Simulation summary

crystal	symmetry	method	remark	result
HfPtS3Se	Cm	r2SCAN+D3(BJ)	without LO-TO splitting	highest Γ-point phonon frequency 333 1/cm
ScCu3Al2O6	P-3m1	DFT (PBEsol)	-	atomic volume 11 Å3/atom
ordered SrAg4Zn0.5Hg0.5	P-6m2, No. 187	rMS-RPBEl	-	electronic DOS in a window of about ±0.4 eV centered on the Fermi energy 0.366 states/eV per atom
ordered Na0.5Li0.5O	P63/mmc, No. 194	DFT (r2SCAN)	-	ε(0) 6